Compound & Case & Functional & Remark & Result \\
\hline
magnesium oxide MgO & boron-for-magnesium substitution adjacent to a boron-for-magnesium substitution, +2 charge state, Ci symmetry & PBEsol at r2SCAN's lattice & - & mean B–O bond length over 3 bonds for the other of the two B atoms in the defect 1.410 Å; average B–O bond length over 3 bonds to one of the two B atoms in the defect 1.410 Å \\
amorphous In-Zn oxide (In:Zn = 1:2) & Zn atom (with a share of the trapped electrons; neighbours O at 1.97, 1.97 and 2.22 Å; nearest metal Zn at 2.36 Å; 2.2 Å from the defect) at interstitial H (charge -1; as a hydroxyl; nearest metals Zn at 2.2 Å, Zn at 2.5 Å, Zn at 2.6 Å, In at 2.8 Å and In at 2.9 Å) & HSE06 on r2SCAN geometries & such values missed their lab check; a learned potential made the glass; it may ionize in a larger cell; metals trap two of the electrons, and in HSE06 such forms are almost never as stable as charge +1 & QCC C_Q for Zn-67 21.9 MHz; asymmetry parameter η of the electric field gradient tensor 0.50 \\